{"formula": "ZrMo3Fe3Ge6", "sg": "Cmm2", "xc": "revTPSS", "remark": "not the ground state", "electronic density of states near the Fermi level (within about 0.4 eV) [states/eV per atom]": 0.562, "near-EF spin polarization [%]": -19.73, "largest atomic spin magnetic moment [Bohr magnetons]": 2.308}